Computed values

| crystal | symmetry | lab value | theory | result |
|---|---|---|---|---|
| hexagonal Fe3Hf2Ge | #194 | - | r²SCAN | crystal density 11.32 g/cc; formation energy with respect to competing phases 11 meV per atom; cohesive energy 5.50 eV per atom; electronic density of states at the Fermi level N(E_F) 0.36 per eV per atom |
| tetragonal VBrF2 | #141 | - | r²SCAN+U+rVV10 | formation energy from the elements -2.46 eV per atom |
| orthorhombic Ru2CuRbO6 | #63 | - | r²SCAN+rVV10 | formation energy from the elements -1.17 eV per atom |
| monoclinic Ba2SiTe4 | #11 | - | r²SCAN+rVV10 | V/N 37.1 Å³/atom |
| orthorhombic AlSrAsH2 | #62 | - | a learned potential, on a structure that the potential relaxed and DFT didn't | volume after relaxation with a machine-learning interatomic potential instead of DFT 21.29 Å³/atom; E_f (MLIP energy and geometry, not DFT-relaxed) -0.629 eV per atom; ΔE_MLIP vs. competing phases (MLIP-relaxed, not DFT-relaxed) 56 meV per atom |
| orthorhombic VInCu2Ba4O10 | #42 | - | r²SCAN | formation energy from the elements -2.27 eV per atom |
| triclinic HgCrB2F8 | #2 | - | r²SCAN+rVV10 | crystal density 4.13 g/cc; formation energy with respect to competing phases 55 meV per atom; cohesive energy 4.69 eV per atom |
| zinc-blende magnesium selenide | #216 | - | PBEsol, at 300 K with vibrations | V(300 K) from PBEsol including phonons 26.34 Å³/atom |
| monoclinic PtICl | #15 | - | r²SCAN+D4 | V/N 29.3 Å³/atom |
| orthorhombic HgLaCsS3 | #63 | - | HSE06 | computed smallest valence-to-conduction band separation at the same k-point 2.96 eV |
| AgBr2 | I-4 | - | r²SCAN+rVV10 | total magnetic moment per atom 0.00 Bohr magnetons per atom |
| CsCoScSe3 | Cmcm | - | HSE06 | computed E_g 2.11 eV |
| monoclinic WNBr3 | #11 | - | r²SCAN+rVV10 | formation energy from the elements -0.55 eV per atom |
| B2 uranium arsenide | - | UAs (Fm-3m): band gap 0 eV (a metal, no gap) | r²SCAN | computed E_g 0.00 eV |
| cubic VCsF3 | - | - | r²SCAN+U | total magnetic moment per atom 0.00 Bohr magnetons per atom |
| PaOsSe4 | P2/m | - | r²SCAN+rVV10 | highest magnetic moment on any atom 0.41 μB; volume magnetization μ_0M 0.00 T; abs(P(E_F)) 0.0 %; ferromagnetic stabilization energy relative to the lowest competing magnetic order -5 meV per magnetic atom |